splitting of surface-bound CH3CCH2 into surface-bound CH3CCH and one hydrogen adatom on the silicon/titanium-terminated (131) face of C54 TiSi2 (a-axis shortest, c-axis longest) by r2SCAN+rVV10//rev-vdW-DF2 (remark: the same calculation in rev-vdW-DF2 missed its lab check) -> forward activation barrier from the adsorbed reactant 0.45 eV
surface reaction H2(ad) → 2 H(ad) on Ru(0001) with coadsorbed CO (5.9 nm⁻²), in-plane cell area 1.02 nm² by optB88-vdW//rev-vdW-DF2 (remark: the same calculation in rev-vdW-DF2 missed its lab check on clean surfaces' barriers) -> forward activation barrier from the adsorbed reactant 0.07 eV, reverse barrier referenced to the products adsorbed separately 0.68 eV, saddle-point energy with respect to the gaseous reactant -0.31 eV, change in apparent activation energy relative to the clean surface, both measured from the gas phase 0.08 eV
CH3CH2I* → CH2CH2I* + H* on Mo(110) already carrying 3.6 × 10¹⁴ PF3/cm², in-plane cell area 1.12 nm² by RPBE//rev-vdW-DF2 (remark: the saddle is mainly another motion than the bond's breaking; further bonds break past the saddle) -> forward activation barrier from the adsorbed reactant 0.50 eV, reverse barrier referenced to the products adsorbed separately 0.46 eV
the reaction Mo((CH3)3CN)2(N(CH3)2)2* → Mo((CH3)3CN)(N(CH3)2)2* + (CH3)3CN* on Si-terminated tetragonal MoSi2(112) precovered with 19.4 Mo per nm², 1.65 nm² cell by RPBE//rev-vdW-DF2 (remark: an adsorbed state may be short-lived; only an estimate, as no saddle converged) -> forward activation barrier from the adsorbed reactant 0.21 eV
metal–ligand bond cleavage on Ir(100) (Ir(cyclo[C(CH2)CHCHCHCH])(chd)* → Ir(chd)* + cyclo[C(CH2)CHCHCHCH]*), chd: 1,3-cyclohexadiene by optB88-vdW//rev-vdW-DF2 (remark: the same calculation in rev-vdW-DF2 missed its lab check; an adsorbate's ring lies on the surface, and has nearly left its metal; the barrier may be far too high, as the path may not begin at the reactant's lowest pose) -> forward activation barrier from the adsorbed reactant 1.22 eV
the reaction Co(acac)3* → Co(acac)2* + acac* on Co/Si-terminated CoSi(100) precovered with 5.1 Cl per nm², 1.56 nm² cell, acac: acetylacetonate by RPBE//rev-vdW-DF2 (remark: only an estimate, as no saddle converged; the reactant is unbound in this method, so this means little) -> forward activation barrier from the adsorbed reactant 4.19 eV
surface step CCCHCC* → CCHCC* + C* over Al/Cu-terminated θ-CuAl2(101) by optB88-vdW//rev-vdW-DF2 (remark: the same calculation in rev-vdW-DF2 missed its lab check; the saddle has no imaginary mode on a rigid slab; the barrier may be too low, as DFT didn't follow the whole path) -> forward activation barrier from the adsorbed reactant 1.63 eV
Ni(CH2CHCH2)2* → Ni(CH2CHCH2)(CH2CHCH)* + H* on Al/Ni-terminated NiAl(110) with 2.1 preadsorbed CH3CH(CH2)CH3 per nm², in-plane cell area 0.94 nm² by r2SCAN+rVV10//rev-vdW-DF2 (remark: the same calculation in rev-vdW-DF2 missed its lab check on clean surfaces' barriers) -> forward activation barrier from the adsorbed reactant 0.60 eV, saddle-point energy with respect to the gaseous reactant -0.71 eV, change in apparent activation energy relative to the clean surface, both measured from the gas phase -0.18 eV
the reaction HCOOH* → CHOH* + O* on Rh(111) precovered with 1.3 hfac per nm², 1.57 nm² cell, hfac: hexafluoroacetylacetonate by rev-vdW-DF2 (remark: this method missed its lab check on clean surfaces' barriers; the barrier may be too high, as the path starts above the reactants' lowest state) -> forward activation barrier from the adsorbed reactant 1.04 eV, reverse barrier referenced to the products adsorbed separately 0.88 eV
the reaction CH3CH2CH3* → CH3CH2CH2* + H* on Pt(111) by r2SCAN+rVV10//rev-vdW-DF2 (remark: the same calculation in rev-vdW-DF2 missed its lab check) -> forward activation barrier from the adsorbed reactant 0.56 eV, saddle-point energy with respect to the gaseous reactant 0.00 eV
SiH3CH3* dissociation to CH3* and SiH3* on the Si-terminated Mo3Si(110) surface at a precoverage of 7.4 Br nm⁻², in-plane cell area 1.35 nm² by RPBE//rev-vdW-DF2 (remark: the reactant is unbound in this method, so this means little; the top lies below the separated reactants or products) -> forward activation barrier from the adsorbed reactant 2.33 eV
HCl* decomposition into Cl* and H* on the Si-terminated (111) surface of CoSi2 precovered with 5.4 N atoms per nm², in-plane cell area 1.12 nm² by RPBE//rev-vdW-DF2 (remark: the surface itself rearranges; the layer rearranges into a lower form than its reference; an adsorbed state may be short-lived; only a state on top of the layer, and a chemisorbed one may have been missed; counts from the reactant's rearranged layer; may include a further rebuilding of the surface; the layer is metastable) -> forward activation barrier from the adsorbed reactant 0.34 eV